First-principles data

We ran r2SCAN+rVV10 on MoY₆Sb₂ (P-62m) and found that its logarithmic derivative of the magnetic moment with respect to volume is 12.4 and its inverse volume compressibility is 61.0 GPa. We ran r²SCAN on Ir₄FeLa₂P₃ (P-4m2) and found that its logarithmic derivative of the magnetic moment with respect to volume is 0.75 and its inverse volume compressibility is 186 GPa. When MnVS3 (P21/m) is calculated with r²SCAN, the logarithmic derivative of the magnetic moment with respect to volume is 0.41 and the inverse volume compressibility is 62.5 GPa. When Cu₃NiHf₂ (P4mm) is calculated with r²SCAN, the logarithmic derivative of the magnetic moment with respect to volume is 0.00 and the inverse volume compressibility is 155 GPa. We ran r²SCAN on TiRhMnS₄ (Cm) and found that its logarithmic derivative of the magnetic moment with respect to volume is 0.58 and its inverse volume compressibility is 77.9 GPa. We ran r²SCAN on BiInSc₆ (P4/mmm) and found that its logarithmic derivative of the magnetic moment with respect to volume is 0.38 and its inverse volume compressibility is 64.1 GPa. We ran r²SCAN on ErCoSi (Pnma) (remark: 4f moments left out) and found that its logarithmic derivative of the magnetic moment with respect to volume is 3.97 and its inverse volume compressibility is 107 GPa. We ran r²SCAN on Mn2NiSn3 (Cmmm) and found that its logarithmic derivative of the magnetic moment with respect to volume is 1.25 and its inverse volume compressibility is 71.1 GPa.